| crystal | system | method | remark | result |
|---|---|---|---|---|
| gas-phase DEA reaction C₂H₅Br + e⁻ → C₂H₅⁻ + Br | parent molecule: bromoethane | r2SCAN-D4//ωB97X-D3(BJ) | not checked against measurements | thermodynamic threshold (T = 0 K) 3.26 eV |
| 4H-SiC | N on the C site complexed with a Si-site vacancy, 4H polytype, charge -1, Cs symmetry, atom: the defect's N, with 3 Si as neighbours | RPBE at r2SCAN's lattice | - | highest local vibrational mode (LVM) frequency with only this atom allowed to move 752 1/cm |